Relaxed structures from a DFT study of the aqueous equilibrium [Bi(C2O4)(H2O)6]⁺ + C2O4²⁻ ⇌ [Bi(C2O4)2(H2O)4]⁻ + 2 H2O; ligand, in any protonation state: oxalate

They can include metastable forms and fragments. Learned potentials proposed many of the starting structures.

A dissolved species (1 Bi, 4 C, 8 H and 12 O atoms, charge -1, singlet), relaxed in B3LYP-D4 in a continuum of water:
25
pbc="F F F"
Bi -0.176 0.135 -0.122
O -1.002 -1.093 1.765
C -0.404 -0.962 2.886
O -0.719 -1.525 3.94
C 0.831 0.009 2.89
O 1.119 0.559 1.766
O 1.448 0.192 3.941
O 0.778 -1.967 -0.408
C 1.96 -2.084 -0.897
O 2.533 -3.157 -1.101
C 2.697 -0.742 -1.249
O 2.045 0.328 -1.006
O 3.835 -0.8 -1.729
O -2.092 1.666 1.034
O 0.422 2.715 -0.416
O -2.262 -1.358 -0.85
O -0.382 0.139 -2.822
H -2.788 1.082 1.378
H -2.542 2.234 0.389
H -0.236 3.166 -0.969
H 1.246 2.752 -0.93
H -2.992 -0.797 -1.158
H -2.585 -1.751 -0.023
H 0.401 0.59 -3.177
H -1.134 0.67 -3.13

A dissolved species (1 Bi, 4 C, 6 H and 11 O atoms, charge -1, singlet), relaxed in B3LYP-D4 in a continuum of water:
22
pbc="F F F"
Bi -0.168 0.562 0.024
O 1.314 -3.123 1.721
C 0.679 -2.2 1.216
O 1.164 -1.032 0.964
C -0.829 -2.414 0.839
O -1.42 -1.405 0.317
O -1.346 -3.511 1.062
O 1.919 1.15 -1.003
C 2.204 0.637 -2.139
O 3.231 0.854 -2.789
C 1.131 -0.346 -2.729
O 0.087 -0.541 -2.007
O 1.332 -0.869 -3.827
O 1.296 1.911 1.794
O -2.388 1.133 -1.328
O -1.463 0.752 2.365
H 2.092 2.209 1.325
H 0.845 2.728 2.062
H -2.518 0.463 -2.02
H -3.173 1.057 -0.761
H -1.66 1.669 2.617
H -2.328 0.318 2.298

A dissolved species (1 Bi, 4 C, 4 H and 10 O atoms, charge -1, singlet), relaxed in B3LYP-D4 in a continuum of water:
19
pbc="F F F"
Bi 0.698 -0.07 0.659
O -0.55 -0.024 -1.19
C -1.149 -1.099 -1.594
O -1.851 -1.153 -2.598
C -0.938 -2.382 -0.716
O -0.198 -2.226 0.316
O -1.48 -3.432 -1.065
O -0.174 2.111 0.809
C -1.232 2.308 1.506
O -1.773 3.402 1.684
C -1.855 1.032 2.175
O -1.245 -0.074 1.942
O -2.865 1.15 2.869
O 2.348 -1.418 -0.936
O 2.013 1.516 -0.905
H 2.276 -2.366 -0.737
H 3.285 -1.202 -0.8
H 2.965 1.504 -0.708
H 1.724 2.423 -0.71

A dissolved species (1 Bi, 4 C, 2 H and 9 O atoms, charge -1, singlet), relaxed in B3LYP-D4 in a continuum of water:
16
pbc="F F F"
Bi 1.13 -0.579 0.482
O -0.027 1.168 -0.291
C 0.177 1.601 -1.495
O -0.435 2.536 -1.999
C 1.286 0.857 -2.316
O 1.87 -0.105 -1.7
O 1.525 1.229 -3.464
O -0.326 -1.901 -0.668
C -1.48 -2.152 -0.146
O -2.344 -2.853 -0.667
C -1.755 -1.5 1.254
O -0.799 -0.786 1.735
O -2.835 -1.703 1.806
O 1.534 1.319 2.157
H 0.749 1.882 2.262
H 1.73 0.985 3.049

A dissolved species (1 Bi, 4 C, 6 H and 11 O atoms, charge -1, singlet), relaxed in B3LYP-D4 in a continuum of water:
22
pbc="F F F"
Bi -0.171 0.56 0.014
O 1.315 -3.111 1.737
C 0.68 -2.192 1.222
O 1.161 -1.024 0.97
C -0.824 -2.417 0.831
O -1.414 -1.413 0.299
O -1.337 -3.516 1.053
O 1.923 1.154 -0.993
C 2.222 0.639 -2.124
O 3.255 0.857 -2.764
C 1.158 -0.349 -2.723
O 0.106 -0.545 -2.012
O 1.372 -0.873 -3.818
O 1.274 1.922 1.792
O -2.39 1.123 -1.344
O -1.478 0.734 2.35
H 2.074 2.219 1.326
H 0.819 2.74 2.05
H -2.563 0.418 -1.99
H -3.166 1.119 -0.76
H -1.672 1.65 2.608
H -2.345 0.304 2.277

A dissolved species with 12 outer waters (1 Bi, 4 C, 30 H and 23 O atoms, charge -1, singlet), relaxed in B3LYP-D4 in a continuum of water:
58
pbc="F F F"
Bi 0.08 0.953 0.517
O 1.638 -2.187 3.089
C 0.996 -1.424 2.37
O 1.428 -0.308 1.902
C -0.47 -1.799 1.972
O -1.105 -0.924 1.3
O -0.939 -2.897 2.309
O 2.135 1.339 -0.804
C 2.443 0.512 -1.723
O 3.406 0.611 -2.495
C 1.488 -0.724 -1.851
O 0.541 -0.798 -1.008
O 1.691 -1.556 -2.753
O 1.256 2.834 1.901
O -1.949 0.899 -1.044
O -1.633 1.737 2.306
H 2.098 3.099 1.452
H 1.5 2.515 2.812
H -2.235 -0.042 -1.25
H -2.705 1.304 -0.589
H -1.659 2.724 2.262
H -2.516 1.368 2.072
O 3.436 3.403 0.351
H 3.124 2.642 -0.197
H 4.289 3.122 0.715
O -2.708 -1.574 -1.667
H -2.042 -1.962 -2.288
H -2.771 -2.202 -0.912
O 1.812 -0.821 -5.46
H 2.229 0.07 -5.466
H 1.863 -1.094 -4.519
O -3.682 0.014 1.674
H -4.167 0.093 0.839
H -2.886 -0.517 1.454
O -0.871 -2.587 -3.463
H 0.027 -2.346 -3.149
H -0.967 -2.075 -4.299
O -0.557 0.463 4.488
H -1.016 0.927 3.749
H -1.105 0.623 5.27
O 3.056 1.659 -5.076
H 3.267 1.378 -4.16
H 3.917 1.755 -5.512
O -0.881 -1.068 -5.812
H -1.311 -0.211 -5.676
H 0.091 -0.883 -5.742
O 0.16 -5.116 3.584
H -0.552 -5.761 3.459
H -0.171 -4.298 3.15
O -3.011 -3.394 0.455
H -3.863 -3.209 0.878
H -2.343 -3.238 1.16
O -1.005 4.373 2.154
H -1.22 4.827 1.325
H -0.111 3.978 2.008
O 1.775 1.876 4.373
H 0.945 1.353 4.513
H 1.757 2.567 5.052

A dissolved species with 12 outer waters (1 Bi, 4 C, 28 H and 22 O atoms, charge -1, singlet), relaxed in B3LYP-D4 in a continuum of water:
55
pbc="F F F"
Bi 1.577 0.005 0.544
O -0.042 0.359 -0.935
C -0.732 -0.604 -1.439
O -1.583 -0.451 -2.313
C -0.441 -2.026 -0.87
O 0.484 -2.085 -0.004
O -1.118 -2.982 -1.28
O 0.674 2.003 1.417
C -0.401 1.975 2.091
O -1.12 2.966 2.311
C -0.815 0.581 2.656
O -0.145 -0.409 2.192
O -1.725 0.512 3.486
O 2.733 -1.003 -1.471
O 2.341 1.984 -0.796
H 3.219 -1.822 -1.19
H 3.403 -0.391 -1.858
H 2.652 2.698 -0.176
H 1.545 2.414 -1.225
O 3.945 -3.294 -0.646
H 3.271 -3.692 -0.039
H 4.72 -3.126 -0.089
O -1.457 -4.789 0.778
H -2.284 -5.27 0.624
H -1.311 -4.265 -0.043
O 4.269 1.042 -2.484
H 5.143 1.17 -2.085
H 3.647 1.548 -1.908
O -2.012 -2.486 2.305
H -1.784 -3.295 1.795
H -1.22 -1.909 2.275
O 0.193 4.882 0.721
H -0.324 4.303 1.331
H -0.165 5.776 0.828
O 0.287 3.467 -1.72
H -0.6 3.049 -1.84
H 0.196 4.024 -0.917
O -2.23 2.327 -2.063
H -2.628 2.242 -1.163
H -2.015 1.401 -2.301
O 2.903 4.176 0.724
H 3.185 4.001 1.635
H 1.972 4.488 0.804
O -3.343 1.946 0.447
H -3.361 0.969 0.599
H -2.773 2.31 1.145
O -3.585 -0.784 0.746
H -3.035 -1.373 1.315
H -3.744 -1.316 -0.065
O 1.916 -4.188 0.962
H 1.524 -5.045 0.738
H 1.274 -3.517 0.632
O -3.874 -2.491 -1.483
H -4.29 -3.308 -1.17
H -2.915 -2.7 -1.527

A dissolved species with 12 outer waters (1 Bi, 4 C, 32 H and 24 O atoms, charge -1, singlet), relaxed in B3LYP-D4 in a continuum of water:
61
pbc="F F F"
Bi -1.072 -0.449 0.626
O -0.678 -4.097 3.047
C -0.975 -3.188 2.271
O -0.231 -2.176 2
C -2.359 -3.218 1.536
O -2.494 -2.397 0.573
O -3.235 -3.997 1.943
O 1.297 -0.418 0.258
C 1.819 -1.135 -0.639
O 3.048 -1.327 -0.756
C 0.827 -1.8 -1.647
O -0.408 -1.678 -1.348
O 1.265 -2.387 -2.645
O 0.102 1.163 2.36
O -3.351 0.266 -0.594
O -2.651 -0.275 2.674
H 0.7 0.552 2.869
H 0.704 1.716 1.808
H -4.084 -0.217 -0.182
H -3.442 1.205 -0.3
H -2.776 0.677 2.872
H -3.544 -0.677 2.548
O -0.709 1.858 -0.64
H 0.089 2.281 -0.237
H -1.491 2.383 -0.351
O -5.029 -1.685 2.407
H -4.652 -2.563 2.2
H -5.547 -1.451 1.621
O 4.03 -0.794 1.867
H 3.746 -0.93 0.935
H 4.435 0.087 1.872
O 2.184 1.383 -3.512
H 2.471 0.513 -3.875
H 1.198 1.342 -3.482
O 3.423 1.675 -1.099
H 2.956 1.574 -1.971
H 3.575 0.759 -0.809
O -2.355 -0.722 -3.065
H -2.844 -0.313 -2.322
H -1.661 -1.235 -2.598
O -2.246 2.437 2.908
H -1.314 2.115 2.847
H -2.285 3.038 3.666
O 1.682 -0.774 3.456
H 2.501 -0.773 2.91
H 1.094 -1.428 3.018
O -3.074 2.816 0.344
H -2.86 2.809 1.31
H -3.545 3.643 0.166
O 3.043 -1.117 -4.397
H 3.888 -1.139 -3.894
H 2.431 -1.627 -3.824
O 5.154 -1.217 -2.563
H 4.438 -1.267 -1.893
H 5.553 -0.343 -2.431
O -0.577 1.471 -3.339
H -0.622 1.683 -2.377
H -1.163 0.686 -3.415
O 1.568 2.699 0.585
H 1.764 3.638 0.718
H 2.287 2.343 -0.007
